Calculated properties

ScAl7N8 (space group Cm), Re on Sc's site, an ordered alloy | DD-RSH-CAM | zero-phonon line for hole capture in charge state +1: 3.13 eV | dFC (hole capture, initial charge state +1): 0.74 eV | avg. phonon energy (h⁺ capture at q = +1): 80 meV | lower-bound Huang-Rhys factor for capture of a hole by the defect with charge +1: 9.3 | classical barrier height Eb for nonradiative h⁺ capture at q = +1: 1.94 eV | emission peak energy for radiative hole capture in charge state +1: 2.39 eV
AlEt3 adsorbed on Mo(110), with half a layer of O in threefold hollows (2×1), non-dissociative adsorption, θ = 0.89 nm⁻² | r²SCAN+rVV10 (remark: at best metastable, as a reacted form is lower in r2SCAN+rVV10) | substrate deformation energy E_def,sub: 0.49 eV | E_def(adsorbate): 1.04 eV | interaction energy of the deformed adsorbate and surface: -3.35 eV | nonlocal dispersion component of E_ads: -0.79 eV
SrTiO₃ (perovskite, 4 f.u. cell, 3 Ba in place of Sr), min-energy config. found, stress = 0, SG Pm, axes apc ≤ bpc ≤ cpc | PBEsol on r²SCAN+rVV10 geometries (remark: not checked against measurements; a lower form of the perovskite cell exists) | mean Ba Born charge Z* parallel to a: 2.77 e | average Born effective charge of Ba along the b axis: 2.79 e | site-averaged BEC of Ba along c: 2.79 e | mean Sr Born charge Z* parallel to a: 2.61 e | average Born effective charge of Sr along the b axis: 2.60 e | site-averaged BEC of Sr along c: 2.60 e
MoO(NH₂) + O⁻ channel of DEA to gaseous MoO₂(NH₂) | r²SCAN-D4//ωB97X-D3(BJ) (remark: not checked against measurements) | reaction threshold energy from thermochemistry at 0 K: 5.30 eV
Σ21 (4-21)[11-2] symmetric tilt grain boundary in rock-salt TaC | r2SCAN (remark: not checked against measurements) | interfacial energy of the grain boundary: 2.603 J m⁻² | areal excess volume: 0.45 Å
hydroxylated monoclinic ZrO2(-111), with 4.5 bridging OH per nm², carrying the product of O-H* + Ru(EtCp)2 → O-Ru(EtCp)* + EtCpH, reaction Ru(EtCp)* + H2 → RuH(EtCp)* + H* (with that H on an atom that held the fragment), slab cell with a surface area of 1.33 nm² | HSE06-D3(BJ)//r²SCAN+rVV10 (remark: not checked against measurements; the precursor's own reaction is doubtful) | reaction barrier from the adsorbed state: 0.51 eV | transition-state energy relative to the separated reactants: 0.30 eV | E(adsorbed products) − E(separated reactants): 0.00 eV
amorphous In-Ga-Zn oxide (In:Ga:Zn = 1:3:6), O atom (neighbours Ga at 1.88 Å (which has 4 O), Zn at 2.03 Å (3 O), Zn at 2.06 Å (4 O), Zn at 2.34 Å (5 O); 2.49 Å from the defect) at an O vacancy holding one H (charge +1; as H on metal; the missing O was bonded to 1 Ga and 3 Zn; nearest metals Zn at 1.7 Å, Zn at 1.9 Å, Zn at 2.2 Å, Ga at 2.9 Å and Zn at 2.9 Å) | LAK ΔSCF on r²SCAN geometries (remark: not checked against measurements; a learned potential made the glass; without the cell's charged background, about 0.2 eV higher per unit of positive charge) | XPS chemical shift ΔEb of the O 1s level relative to its mean in the defect-free film: 0.41 eV
Ga diffusion along the Σ5 (310)[001] symmetric tilt grain boundary in fcc Au | RPBE (remark: the same calculation in r2SCAN missed its lab check) | segregation energy relative to the most stable site in bulk Au (negative = favourable): -0.45 eV